Q: What does r2SCAN+rVV10 give for antifluorite Rb2S [Fm-3m]?
A: The net magnetic moment μ is 0.00 μ_B/atom.

Q: What does r2SCAN give for AcBiO2Se [Cm]?
A: The enthalpy of formation is -2.20 eV atom⁻¹.

Task: estimate the r2SCAN+rVV10, for the best-conducting or the mean polarisation result for NaBeAs2 [P4/nmm, #129].
Answer: energy of the lowest-lying plasmon mode for the most conducting or the mean polarization 3.49 eV

Q: What does r2SCAN, for one domain at 0 K give for w-BN [P63mc]?
A: The magnitude of the longitudinal piezoelectric coefficient d33 along c is 1.2 pC/N.

Task: estimate the HSE06 result for KTlCl2 [P4/nmm, #129].
Answer: calculated Eg^dir 3.79 eV

Q: What does PBEsol give for La3TlN [Pm-3m, #221]?
A: The volume per atom is 25.9 A^3/atom.

Q: What does r2SCAN give for Rb2PbBr6 [I4/m, #87]?
A: The volume per atom is 35.7 A^3/atom.

Q: What does r2SCAN give for NaRaF3 [Pm-3m, #221]?
A: The electronic part of the relative permittivity (εel) is 2.43.

Q: What does a calculation of effective masses (r2SCAN on HSE06+D3's structure, without spin-orbit coupling) give for SbSeI [Pnma, #62]?
A: The lowest hole effective mass in any crystal direction is 0.75 m₀, the hole effective mass in the heaviest direction is 1.22 m₀, the energy separation to the next band at the valence band maximum is 0.08 eV, the minimum energy separation to the next conduction band for states near the CBM is 0.00 eV, the minimum splitting between the top two valence bands near the VBM is 0.00 eV and the larger of mean me* and mean mh* at the r²SCAN level is 0.94 m₀.

Task: estimate the r2SCAN result for PtCuBe3Zn [R3m, #160].
Answer: calculated band gap 0.00 eV

Task: estimate the r2SCAN result for Ta2NbSi [I-4, #82].
Answer: enthalpy of formation -0.46 eV atom⁻¹

Task: estimate the r2SCAN+rVV10 result for LuCd2Sn [P4/mmm, #123].
Answer: mass per unit volume 9.61 g/cm^3, ΔE vs. competing phases -34 meV per atom, atomisation energy per atom 3.07 eV atom⁻¹ and density of states at the Fermi level 0.27 per eV per atom

Q: What does r2SCAN+rVV10 give for LiSbO2 [C2/c, #15]?
A: The enthalpy of formation is -1.72 eV atom⁻¹.

Task: estimate the r2SCAN+rVV10 result for ordered Cs0.5Li0.5Cl [P4/nmm, #129].
Answer: enthalpy of formation -2.23 eV atom⁻¹

Task: estimate the r2SCAN+rVV10 result for Ca5Pt3Au2As5 [P-6m2, #187].
Answer: current spin polarisation (positive for majority spin) 0.0 %, rms Fermi velocity 5.49 10⁵ m/s, lowest intraband plasma frequency over all polarization directions 1.27 eV, bulk resistivity times mean free path, ρ0λ 20.5 10⁻¹⁶ Ω m², ρλ along the best axis 15.4 10⁻¹⁶ Ω m² and ρλ along the worst axis 58.9 10⁻¹⁶ Ω m²

Task: estimate the r2SCANh result for ordered GeAs0.5P1.5 [Pnma, #62].
Answer: calculated band gap 1.69 eV

Q: What does HSE06 give for Tl2ZnI4 [I-42m]?
A: The calculated band gap is 2.01 eV.

Q: What does HSE06 give for LiCu3S2 [P-4m2, #115]?
A: The calculated band gap is 1.17 eV.

Task: estimate the r2SCAN+rVV10 result for Hg3HfTe2F6 [P-3m1] (remark: without LO-TO splitting).
Answer: maximum zone-center phonon frequency (no LO-TO splitting) 596 cm-1

Q: What does r2SCAN give for MgPdSn [F-43m]?
A: The enthalpy of formation is -0.55 eV atom⁻¹.

Q: What does r2SCAN give for KSrH3 [R3c, #161]?
A: The volume per atom is 20.9 A^3/atom.

Task: estimate the r2SCAN result for Sr2PtCuAs2 [P-6m2].
Answer: mass per unit volume 6.99 g/cm^3, ΔE vs. competing phases 5 meV per atom, atomisation energy per atom 4.20 eV atom⁻¹ and density of states at the Fermi level 0.30 per eV per atom

Task: estimate the r2SCAN+rVV10 result for CsLuCdTe3 [Cmcm, #63].
Answer: min. optical phonon freq. (Γ point) 32 cm-1 and highest optical phonon frequency for q → 0 including the nonanalytic term 178 cm-1

Task: estimate the HSE06 result for BiCdSe2I [C2/m, #12].
Answer: calculated band gap 2.03 eV

Task: estimate the rev-vdW-DF2 result for PbCl2-type BaBr2.
Answer: net magnetic moment μ 0.00 μ_B/atom

Task: estimate the r2SCAN, harmonic result for CaCu3Zn2 [P6/mmm, #191].
Answer: lowest zone-center optical phonon frequency from r2SCAN (imaginary modes shown as negative) 69 cm-1, highest q = 0 phonon frequency from the analytic part of the r2SCAN dynamical matrix 249 cm-1, r2SCAN frequency of the softest cell-doubling mode (imaginary shown as negative) 58 cm-1, most negative vibrational frequency with the r2SCAN meta-GGA (0 if all frequencies are real) 0 cm-1, max. phonon freq. (r2SCAN) 264 cm-1 and ⟨ωph⟩ (r2SCAN) 150 cm-1

Task: estimate the r2SCAN result for zincospiroffite (Zn2Te3O8).
Answer: net magnetic moment μ 0.00 μ_B/atom

Q: What does r2SCAN, for the best-conducting or the mean polarisation give for YMgSn [I4/mmm, #139]?
A: The energy of the lowest-lying plasmon mode for the most conducting or the mean polarization is 13.49 eV.

Q: What does r2SCAN give for Y2H5 [P4/mmm, #123]?
A: The mass per unit volume is 4.39 g/cm^3, the ΔE vs. competing phases is 22 meV per atom, the atomisation energy per atom is 3.57 eV atom⁻¹ and the density of states at the Fermi level is 0.12 per eV per atom.

Task: estimate the r2SCAN result for AgHg4 [Im-3m, #229].
Answer: enthalpy of formation 0.07 eV atom⁻¹

Task: estimate the r2SCAN, of the electrons alone, at long wavelengths result for Be3B2C4N4 [C2, #5].
Answer: optical birefringence 0.634 and index of refraction (n) 2.232

Q: What does r2SCAN give for LaAuPb [F-43m]?
A: The net magnetic moment μ is 0.00 μ_B/atom.